HSE06 with r²SCAN's spin-orbit shift gives PtSeS on HfSeS a calculated band gap of the bottom layer of 1.411 eV and a calculated band gap of the top layer of 2.111 eV.
r²SCAN+rVV10 gives F-43m AlSb(110) on Imma SiB3(010) an interfacial work of separation of 2.00 J/m^2, a shortest nearest-neighbor distance across the interface of 2.11 Å and an interface dipole of -1.36 eV.